First-principles data

PET-OMAD-S (machine-learned potential) gives cubic NiV₃ (space group Pm3̄n, cubic) (uniaxial [111] strain of -2%) a strain energy of 3.580 meV atom⁻¹ and a uniaxial stress (+ tensile, − compressive) of -4.631 GPa.
r2SCAN predicts that hexagonal Pd₂Si (biaxial ε_∥ = +2%, (101̄0) plane) has a c of 3.571 Å, a ρ_calc of 9.334 g/cm^3, an average nearest-neighbour interatomic distance of 2.448 Å, a shortest bond length from Si to its first coordination sphere of 2.389 Å, a longest Si bond length in the first coordination shell of 2.794 Å and a relative change in the (101̄0) interplanar spacing of -2.648 %. Measurements on unstrained Pd2Si (C22, P-62m) find a = 6.49, c = 3.43 Å. Measurements on unstrained Pd2Si (hexagonal, large cell, P-62m) find a density of 9.46 g/cm³.
rev-vdW-DF2 gives trigonal B₄In₂N₅P (space group P3m1, trigonal) a ρ_calc of 4.070 g/cm^3, an average nearest-neighbour interatomic distance of 1.832 Å, a length of lattice vector a of 2.600 Å, a c of 26.05 Å and an average distance from the In site to the atoms in its nearest-neighbour shell of 2.762 Å.
r2SCAN predicts that V3IrN (space group Pm-3m) has a B_0 of 284 GPa.
r2SCAN predicts that tetragonal PbS₂ (space group I4/mcm, tetragonal) has a ΔH_f of -0.4 eV/atom.
HSE06+D3(BJ) gives trigonal S₃SeSn₃Te₂ (space group P3m1, trigonal) an average DOS within approximately ±0.2 eV of the Fermi level of 0.138 states/eV per atom.
BEEF-vdW gives C12H12Br2Cl2CuN2 (space group P-1) (+3% biaxial strain in the (001) plane) a maximum atom-resolved spin moment of 0.458 μB.
r2SCAN gives hexagonal HgKRbSb (space group P6̄m2, hexagonal) a V/N of 39 Å^3/atom.